At the WC level, an As_Si center in Pd₂CaSi₂ (I4/mmm, no. 139) (substituted fraction x = 1/10) shows a D(E) averaged from about 0.4 eV below to about 0.4 eV above E_F of 0.502 states/eV per atom.
At the DFT (LDA) level, the (110) facet of Al₂PtIr (P4/mmm, no. 123) (slab thickness = 8.2 Å) (remark: doubtful: it includes the strain energy of another functional's geometry) shows a surface energy per unit area of 2.23 J/m2.
Experiment gives Ca3SiO5 (R3m) a formation enthalpy of -2929 kJ/mol, or -3.3732 eV/atom (hatrurite, 298 K). According to DFT (LDA), rhombohedral tricalcium silicate (remark: doubtful: it includes the strain energy of another functional's geometry) has a formation energy of -3.40 eV/atom.
At the DFT (PBEsol) level, SnSi₂HfO₈ (Pmmm, no. 47) shows an average electron effective mass of 0.46 m_e.